{"formula": "monoclinic IGZO", "sg": "P2/m, no. 10", "case": "W_In–Hf_In complex, ordered cation arrangement, In site with 6 O at 2.19 Å average plus In site with 6 O at 2.19 Å average, magnetization 1 μB in charge state +3, 2 μB in charge state +2, metastable geometry in charge state +2", "xc": "HSE06", "remark": "the pair isn't bound at some charges", "ΔQ (+3/+2) [amu^½ Å]": 4.14, "max. atomic displacement, +3/+2 [Å]": 0.42}
{"formula": "germanium", "case": "In_Ge–Ga_Ge complex, total magnetic moment 0 μB for q = 0 and 1 μB for q = -1", "xc": "HISS", "remark": "the pair isn't bound at some charges", "ΔQ (0/-1) [amu^½ Å]": 2.64, "max. atomic displacement, 0/-1 [Å]": 0.17}
{"formula": "C", "sg": "Fd-3m", "case": "As on C's site next to interstitial H, net spin 1 μB at charge +1 and 0 μB at charge 0, in a metastable form at charge +1", "xc": "DD-r2SCAN", "remark": "the pair isn't bound at some charges", "ΔQ (+1/0) [amu^½ Å]": 1.00, "max. atomic displacement, +1/0 [Å]": 0.10}
{"formula": "wurtzite AlN", "sg": "P63mc", "case": "Co on Al's site, net spin 4 μB at charge 0 and 3 μB at charge -1", "xc": "DD-r2SCAN", "ΔQ (0/-1) [amu^½ Å]": 0.84, "max. atomic displacement, 0/-1 [Å]": 0.10}
{"formula": "gallium phosphide", "case": "Nb_Ga defect, total magnetic moment 2 μB for q = 0 and 1 μB for q = -1", "xc": "DD-r2SCAN", "remark": "the spin is unsure", "ΔQ (0/-1) [amu^½ Å]": 0.96, "max. atomic displacement, 0/-1 [Å]": 0.05}
{"formula": "rutile tin dioxide", "sg": "P4_2/mnm, no. 136", "case": "Mo_Sn defect, total magnetic moment 1 μB for q = +1 and 2 μB for q = 0", "xc": "HISS", "ΔQ (+1/0) [amu^½ Å]": 1.15, "max. atomic displacement, +1/0 [Å]": 0.09}
{"formula": "α-quartz germanium dioxide", "case": "Al_Ge defect, total magnetic moment 2 μB for q = +1 and 1 μB for q = 0, metastable configuration at q = 0", "xc": "HSE06", "ΔQ (+1/0) [amu^½ Å]": 2.78, "max. atomic displacement, +1/0 [Å]": 0.19}
{"formula": "bixbyite indium oxide", "case": "Te_O defect, total magnetic moment 1 μB for q = +5 and 0 μB for q = +4", "xc": "DD-r2SCAN", "remark": "one charge is never the lowest (negative U); it has rearranged away from the named sites; an unsure charge correction", "ΔQ (+5/+4) [amu^½ Å]": 2.86, "max. atomic displacement, +5/+4 [Å]": 0.20}